First-principles data

Q: What does DFT (PBEsol) give for AlSiCN (P3m1) (-1.2% biaxial strain in the (0001) plane) (remark: without LO-TO splitting)?
A: The highest-frequency Γ mode without LO–TO splitting is 818 cm^-1.

Task: estimate the r2SCAN meta-GGA result for Al4PAs2Sb (R3m) (+3% uniaxial strain along [0001], other dimensions held).
Answer: calculated Eg 0.67 eV

Q: What does PBEsol+DMFT give for YCoGa5 (P4/mmm)?
A: The largest screened d-shell local moment in the paramagnetic phase is 0.058 μ_B, the maximum equal-time d-shell moment is 1.368 μ_B and the mass enhancement m*/m is 1.105.

Q: What does MACE-MPA-0 (machine-learned potential) give for Ti2MoAu (Fm-3m)?
A: The isotropic shear modulus μ (Hill approximation) is 52.38 GPa, the Young's modulus E in the Hill approximation is 144.0 GPa, the second-order elastic constant C11 is 244.7 GPa, the second-order elastic constant C12 is 164.8 GPa, the second-order elastic constant C44 is 62.79 GPa and the VRH Poisson's ratio is 0.375.

Task: estimate the SG4 result for orthorhombic CuAlSSe (I212121, #24).
Answer: E_f -0.65 eV/atom

Task: estimate the N12 result for monoclinic AgSn2Bi3 (Cc, #9).
Answer: calculated Eg 0.00 eV

Task: estimate the r2SCAN meta-GGA result for trigonal BaCaAg2As2 (P-3m1, #164) (biaxially strained by -2% in the (11-20) plane).
Answer: minimum optical phonon frequency ω_min at the Γ point (imaginary modes negative) 35.86 cm^-1

Q: What does HSE06 hybrid DFT give for hexagonal Ti6PdSn2 (P-62m, #189)?
A: The calculated Eg is 0.00 eV.